Computed values

[r2SCAN+rVV10] bare Ge(100) slab with p(2×2) dimer buckling, surface Ge atom (bonded to 3 Ge, and to Hf of the adsorbate; 0.3 Å below the adsorbate-free surface's top heavy atom) beside the adsorbed product of the step Hf(NMe2)4 → Hf(NMe2)3* + NMe2*, coverage 0.78 × 10¹⁴ cm⁻² (remark: the product may have lower forms): shortest Ge–Ge bond length = 2.46 Å, d_max(Ge–Ge) = 2.53 Å, r(Ge_surf–Hf_ads) = 2.69 Å